r2SCAN+SOC predicts that orthorhombic Ti2Mn (Cmcm, #63) has an orbital moments (spins along c, Mn) of 0.005 μB and an orbital moments (spins along a, Mn) of 0.007 μB.
r2SCAN predicts that the 197Au Mössbauer spectrum of monoclinic CuAu2Te4 (C2/m, #12) has a quadrupole splitting (Au) of 0.23 mm/s, a field gradient Vzz (Au) of 2.07 ×10²¹ V/m² and a field gradient's asymmetry (Au) of 0.50.
DD-RSH-CAM predicts that a H_i center in orthorhombic Ca3In2As4 (Pnnm, #58) has a transition level above valence band (+1/-1) of 0.72 eV and a transition level below conduction band (+1/-1) of 0.23 eV.
r2SCAN+SOC predicts that HgGa2Se2 (R-3m) has a undoped conductivity over relaxation time (a, 600 K) of 6.9e-06 ×10¹⁸ per Ω m s and a undoped conductivity over relaxation time (c, 600 K) of 1.8e-05 ×10¹⁸ per Ω m s.
r2SCAN+SOC gives tetragonal Y2Fe2B2CN (P4mm, #99) an orbital moments (spins along c, Fe) of 0.042 μB and an orbital moments (spins along a, Fe) of 0.050 μB.
r2SCAN+rVV10 predicts that orthorhombic YBO3(100) on an orthorhombic BaPdS2(110) substrate has a work of separation of 1.21 J/m² and an interface dipole of 0.93 eV.
r2SCAN predicts that triclinic SrAg2SiSeS3 (P1, #1) has a rms displacement at 298 K (Ag, a) of 0.164 Å, a rms displacement at 298 K (Ag, b) of 0.171 Å, a rms displacement at 298 K (Ag, c) of 0.167 Å, a rms displacement at 298 K (Sr, a) of 0.138 Å, a rms displacement at 298 K (Sr, b) of 0.123 Å and a rms displacement at 298 K (Sr, c) of 0.138 Å.
r2SCAN+rVV10 shifted to the HSE06 gap predicts that triclinic RbCuScBr6 (P1, #1) has a direct absorption at 589 nm of 8.0 per μm.
r2SCAN+rVV10 with HSE06 band edges predicts that a Bi_i center in rhombohedral TlBiS2 (R-3m, #166) (in the growth that favours it most) (remark: further charges may be stable) has a formation energy with Fermi level at valence band top (charge +3) of 0.85 eV.
r2SCAN+rVV10 gives tetragonal Mg2AuInSe4 (I-42m, #121) a quadrupole coupling size (Au) of 35.5 MHz and a highest NQR line (Au) of 17.7 MHz.
r2SCAN predicts that IrPSe (P21/c) has a field gradient Vzz (Ir) of 9.24 ×10²¹ V/m², a field gradient's asymmetry (Ir) of 0.33, a quadrupole coupling size (Ir) of 182 MHz and a highest NQR line (Ir) of 92.8 MHz.
r2SCAN+U shifted to the HSE06 gap gives trigonal NaNi(SO4)2 (P-3, #147) a refractive index at 589 nm of 0.87.
r2SCAN+rVV10 gives monoclinic RbOsOCl4 (C2/m, #12) a quadrupole coupling size (Os) of 786 MHz and a highest NQR line (Os) of 396 MHz.
r2SCAN+SOC predicts that tetragonal HfVAl2 (P4/mmm, #123) has an orbital moments (spins along a, Hf) of -0.021 μB.
r2SCAN+U gives tavorite-type V(PO4)F a rms displacement at 298 K (V, a) of 0.062 Å, a rms displacement at 298 K (V, b) of 0.077 Å, a rms displacement at 298 K (V, c) of 0.063 Å, a rms displacement at 298 K (P, a) of 0.064 Å, a rms displacement at 298 K (P, b) of 0.067 Å and a rms displacement at 298 K (P, c) of 0.064 Å.
HSE06 gives a random substitutional alloy of W0.875Cr0.125Te2 (P63/mmc, #194) a calculated band gap of 0.69 eV.